First-principles data

Calculations on the orthorhombic Cd3Mg2Se2Te3 (010) surface in Imm2, #44 (8.9 Å film) with PET-MAD-S 1.6+D3(BJ) (machine-learned potential) yield a specific surface energy of 0.45 J m-2.
With r2SCAN+SOC, we obtain for the (100) surface of MgAg3ZnGa in P21/m (14.8 Å film) a specific surface energy of 1.02 J m-2.
With LDA, we obtain for the hcp Au (11-20) surface in P63/mmc, #194 (4.3 Å film) (remark: doubtful: it includes the strain energy of another functional's geometry) a specific surface energy of 1.73 J m-2. When Au (Fm-3m) is measured, the mean surface energy is 1.35 J/m² (solid-vapor interface).
With HSE12s, we obtain for the tetragonal PdSr2 (101) surface in I4/mcm, #140 (5.1 Å film) (remark: doubtful: it includes the strain energy of another functional's geometry) a specific surface energy of 0.41 J m-2.
With PBEsol+SOC, we obtain for the tetragonal O6TaTi2 (001) surface in P42/mnm, #136 (8.9 Å film) (remark: doubtful: it includes the strain energy of another functional's geometry) a specific surface energy of 1.20 J m-2.
With HSE06, we obtain for the rhombohedral CuNi2Ru (11-20) surface in R3m, #160 (5.1 Å film) (remark: doubtful: it includes the strain energy of another functional's geometry) a specific surface energy of 1.80 J m-2.
With MACE-MPA-0 (machine-learned potential), we obtain for the (001) surface of LiRuO3 in Pnma (10.0 Å film) a specific surface energy of 0.87 J m-2.
With PBEsol, we obtain for the rhombohedral Co3Fe3Ni (11-20) surface in R3m, #160 (3.7 Å film) a specific surface energy of 2.73 J m-2.
With PBEsol, we obtain for the (110) surface of ZrIrPdAl in F-43m (6.7 Å film) a specific surface energy of 1.67 J m-2.
With r2SCAN, we obtain for the tetragonal AuBaIn3 (100) surface in I4mm, #107 (7.1 Å film) a specific surface energy of 0.69 J m-2.
With HSE06, we obtain for the tetragonal CdGeK2Se4 (100) surface in I-4, #82 (7.5 Å film) a specific surface energy of 0.19 J m-2.
With HSEsol, we obtain for the tetragonal PtRu4Sc5 (101) surface in P4/mmm, #123 (12.5 Å film) (remark: doubtful: it includes the strain energy of another functional's geometry) a specific surface energy of 2.49 J m-2.
Calculations on the tetragonal Hf2Zn (100) surface in I4/mmm, #139 (6.4 Å film) with r2SCAN yield a specific surface energy of 2.13 J m-2.
Calculations on the rhombohedral PtRu (11-20) surface in R-3m, #166 (4.1 Å film) with MS-PBEl (remark: doubtful: it includes the strain energy of another functional's geometry) yield a specific surface energy of 2.63 J m-2.
Calculations on the tetragonal K2NaO4Sb (100) surface in I-4, #82 (9.2 Å film) with MACE-MPA-0+D3(BJ) (machine-learned potential) yield a specific surface energy of 0.50 J m-2.
Calculations on the tetragonal BiCsSr (101) surface in P4/nmm, #129 (9.6 Å film) with MACE-MPA-0+D3(BJ) (machine-learned potential) yield a specific surface energy of 0.35 J m-2.
Calculations on the monoclinic C4Hf2NbV (010) surface in C2/m, #12 (7.9 Å film) with GAM (remark: doubtful: it includes the strain energy of another functional's geometry) yield a specific surface energy of 2.83 J m-2.
Calculations on the cubic LiRuSiTa (110) surface in F-43m, #216 (19.1 Å film) with r2SCAN yield a specific surface energy of 2.30 J m-2.
Calculations on the tetragonal Al8In (100) surface in I4/mmm, #139 (13.2 Å film) with PBEsol yield a specific surface energy of 1.00 J m-2.
With PET-OMAD-S (machine-learned potential), we obtain for the tetragonal RhRu4Ti5 (110) surface in P4/mmm, #123 (8.6 Å film) a specific surface energy of 2.39 J m-2.
With r2SCAN, we obtain for the monoclinic Ag2W5 (110) surface in C2/m, #12 (4.4 Å film) a specific surface energy of 2.76 J m-2.
With HSE06, we obtain for the tetragonal Ag4CuLa5 (110) surface in P4/mmm, #123 (5.2 Å film) (remark: doubtful: it includes the strain energy of another functional's geometry) a specific surface energy of 0.79 J m-2.
With r2SCAN, we obtain for the cubic In2La6N (111) surface in Fm-3m, #225 (5.8 Å film) a specific surface energy of 0.77 J m-2.
Calculations on the CNb2P MAX phase (11-20) surface (4.9 Å film) with r2SCAN yield a specific surface energy of 2.44 J m-2.
Calculations on the (010) surface of LaPdCuSn2 in P21/m (13.4 Å film) with r2SCAN yield a specific surface energy of 1.05 J m-2.
Calculations on the monoclinic Pb2SeSn2Te3 (100) surface in C2/m, #12 (14.5 Å film) with r2SCAN+rVV10+SOC (remark: doubtful: it includes the strain energy of another functional's geometry) yield a specific surface energy of 0.47 J m-2.
Calculations on the (11-20) surface of Ta4Al2CN in P-3m1 (6.0 Å film) with LDA (remark: doubtful: it includes the strain energy of another functional's geometry) yield a specific surface energy of 3.00 J m-2.
With r2SCAN, we obtain for the rhombohedral Fe3Ni5 (11-20) surface in R3m, #160 (6.2 Å film) a specific surface energy of 2.35 J m-2.
Calculations on the tetragonal CoFe2Pd3 (110) surface in P4/mmm, #123 (5.6 Å film) with r2SCAN yield a specific surface energy of 1.88 J m-2.
With PBEsol, we obtain for the tetragonal CoGe2NiSc (100) surface in I-4m2, #119 (5.7 Å film) a specific surface energy of 1.91 J m-2.
Calculations on the hexagonal CaSb (10-10) surface in P63/mmc, #194 (16.4 Å film) with HSE06 (remark: doubtful: it includes the strain energy of another functional's geometry) yield a specific surface energy of 0.47 J m-2.
Calculations on the monoclinic CdPb2SeTe2 (110) surface in C2/m, #12 (8.3 Å film) with TPSS (remark: doubtful: it includes the strain energy of another functional's geometry) yield a specific surface energy of 0.17 J m-2.